Sn3Ge3S4Se8, sheet by r²SCAN+D3(BJ) (remark: doubtful: it includes the strain energy of another functional's geometry) → mixing enthalpy ΔH_mix with respect to Sn3S2Se4 and Ge3S2Se4 in the same 2D structure 17.88 meV atom⁻¹